DFT results

Task: estimate the r2SCAN on r2SCAN+rVV10 geometries result for the reaction Si-N + HF → Si-F + H-N of one molecule with one Si-N bond in amorphous-phase Si$_{2}$N$_{2}$O (single representative site, d(Si–N) = 1.75 Å, attacked Si coordination: 1 O + 3 N, leaving N coordination: 3 Si, ∠Si–N–Si = 87° and 134° to the breaking bond) (remark: not checked against measurements; a learned potential made the glass).
Answer: energy of the unreacted molecule adjacent to the bond vs. the isolated molecule and guest-free glass -0.42 eV

Task: estimate the PBE0-D3(BJ) on r2SCAN+rVV10 geometries result for the reaction Si-O + H2 → Si-H + H-O of one molecule with one Si-O bond in OSG (SiCOH) with one methyl group per Si atom (modeled as Si$_{22}$C$_{22}$O$_{33}$H$_{66}$) (for one 1.63 Å Si–O bond selected for low transition-state energy, attacked Si coordinated by 3 O and 1 C, leaving O by 2 Si, Si–O–Si angle 132°) (remark: not checked against measurements; the glass is a bond-switching model).
Answer: energy of the unreacted molecule adjacent to the bond vs. the isolated molecule and guest-free glass -0.12 eV

Task: estimate the rev-vdW-DF2 on r2SCAN+rVV10 geometries result for the reaction Si-O + HF → Si-F + H-O of one molecule with one Si-O bond in densified amorphous SiO2 (at one 1.62 Å bond picked as typical, with the attacked Si bonded to 4 O, and the leaving O to 2 Si at an angle of 139° to the bond) (remark: not checked against measurements; the glass is a bond-switching model).
Answer: energy of the unreacted molecule adjacent to the bond vs. the isolated molecule and guest-free glass 0.07 eV

Q: What does r2SCAN+rVV10 give for the reaction B-N + NH3 → B-NH2 + H-N of one molecule with one B-N bond in amorphous SiBCN containing 8 atomic percent hydrogen (modeled as Si$_{28}$B$_{24}$N$_{54}$C$_{8}$H$_{10}$) (one B–N bond (1.48 Å) chosen for a low-lying TS, with 2 N and 1 C around the attacked B, and 2 B and 1 Si around the leaving N, whose other bonds lie at 102° and 112° to it) (remark: not checked against measurements; the glass is a bond-switching model; this glass's gap and easiest reactions may be those of defects)?
A: The energy of the unreacted molecule adjacent to the bond vs. the isolated molecule and guest-free glass is -0.50 eV.